Computed values

Co8NiAg [P3m1, No. 156], (11-20) biaxial strain, ε = +2%
functional: EAM (force field)
energy relative to the unstrained structure: 7.312 meV atom⁻¹
mean in-plane stress (negative in compression): 5.002 GPa

stannite Cu2HgSiTe4 [I-42m], +2% uniaxial strain along [100]
functional: r2SCAN meta-GGA
energy relative to the unstrained structure: 1.458 meV atom⁻¹
stress along the uniaxial loading direction (positive for tension): 0.868 GPa